{"compound": "CaAlON", "space_group": "P3m1, trigonal", "system": "temperature: 300", "method": "Boltzmann equation in PET-MAD, on a structure that the potential relaxed and DFT didn't", "relative coherence contribution to the lattice thermal conductivity at 300 K (BTE, machine-learned potential) [%]": 1.00, "four-phonon scattering fraction for heat-carrying phonons at 300 K (BTE, MLIP) [%]": 3.0, "Λ at κ_cum/κ_L = 0.5 (MLP-based phonon BTE, 300 K) [nm]": 39.4, "300 K lattice thermal conductivity (LTC) along a from the Peierls–Boltzmann equation using a machine-learned potential [W/(m K)]": 31.66, "b-axis lattice thermal conductivity at 300 K (machine-learned interatomic potential, phonon BTE) [W/(m K)]": 31.66, "phonon thermal conductivity along the c axis at 300 K from the BTE with an ML potential [W/(m K)]": 28.79}
{"compound": "NiSi5P4", "space_group": "P21, monoclinic", "method": "r2SCAN", "heat of formation [eV atom⁻¹]": -0.22}
{"compound": "In2TeO6(0001)", "space_group": "P312, trigonal", "method": "r2SCAN", "surface energy σ [J/m^2]": 0.94}
{"compound": "Cu3GeS4", "space_group": "P-43m", "system": "(111) surface", "method": "r²SCAN+rVV10", "surface energy σ [J/m^2]": 0.45}
{"compound": "ScAl2MoO6", "space_group": "R-3m, rhombohedral", "method": "r²SCAN+U", "bulk modulus B_0 [GPa]": 213}
{"compound": "CoAl(BO3)2", "space_group": "R-3, rhombohedral", "system": "temperature: 300, grain: 20", "method": "Boltzmann equation in r²SCAN", "isotropic average of the lattice thermal conductivity tensor at 300 K (Boltzmann transport, r2SCAN meta-GGA) [W/(m K)]": 47.72, "lattice thermal conductivity along the least conductive direction at 300 K (BTE, r2SCAN) [W/(m K)]": 40.99, "lattice thermal conductivity anisotropy ratio κ_max/κ_min at 300 K (BTE, r2SCAN)": 1.25, "average phonon broadening relative to mode frequency at 300 K from the BTE with the r2SCAN functional [%]": 0.48, "wave-like tunneling fraction of the lattice thermal conductivity at 300 K from the Boltzmann transport equation with r2SCAN [%]": 0.61, "r2SCAN orientationally averaged lattice thermal conductivity κ_lat for 20 nm grains at 300 K [W/(m K)]": 13.7}
{"compound": "RbFeF6", "space_group": "R-3, rhombohedral", "method": "r²SCAN+U", "calculated electronic band gap [eV]": 2.64}
{"compound": "Sn2PSe", "space_group": "R-3m, rhombohedral", "method": "r2SCAN", "width of the transparency window above the lowest plasmon [eV]": 0.08, "bandwidth of hyperbolic dispersion [eV]": 0.00, "metric chroma (C*)": 5, "CIE L*": 86, "red–green coordinate a*": -5, "color coordinate b*": 1}
{"compound": "marcasite-type OsP2", "space_group": "Pnnm, orthorhombic", "method": "r2SCAN", "heat of formation [eV atom⁻¹]": -0.61, "measured": "formation enthalpy = -31.5 kcal/mol (298 K)"}
{"compound": "Na16In4SiTe12", "space_group": "I23, cubic", "method": "r²SCAN with the gap of HSE06, with independent particles", "extinction coefficient κ of the film at a wavelength of 248 nm": 1.67, "248 nm refractive index (RI) of the film": 2.58}
{"compound": "Sn2GeO6", "space_group": "P42/mnm, tetragonal", "system": "temperature: 300", "method": "Boltzmann equation in PET-MAD, on a structure that the potential relaxed and DFT didn't", "relative coherence contribution to the lattice thermal conductivity at 300 K (BTE, machine-learned potential) [%]": 1.39, "four-phonon scattering fraction for heat-carrying phonons at 300 K (BTE, MLIP) [%]": 3.2, "Λ at κ_cum/κ_L = 0.5 (MLP-based phonon BTE, 300 K) [nm]": 67.4, "300 K lattice thermal conductivity (LTC) along a from the Peierls–Boltzmann equation using a machine-learned potential [W/(m K)]": 27.22, "b-axis lattice thermal conductivity at 300 K (machine-learned interatomic potential, phonon BTE) [W/(m K)]": 27.22, "phonon thermal conductivity along the c axis at 300 K from the BTE with an ML potential [W/(m K)]": 29.97}
{"compound": "CdZn2Sb3", "space_group": "Pbca", "method": "HSE06", "calculated electronic band gap [eV]": 0.55}
{"compound": "NaAgGa2Te4", "space_group": "I-42m", "method": "r²SCAN+rVV10", "bulk modulus B_0 [GPa]": 38}
{"compound": "RbNb3Se3", "space_group": "P21/m", "method": "r2SCAN", "shear modulus μ [GPa]": 14, "elastic modulus (E) [GPa]": 35}
{"compound": "ordered Cd0.25Zn0.75Sb2", "space_group": "P21, monoclinic", "method": "r²SCAN+rVV10", "average volume per atom [Å3/atom]": 31.8}
{"compound": "chalcopyrite BeSiAs2(110)", "method": "r²SCAN+rVV10", "E_vac − E_VBM [eV]": 5.45}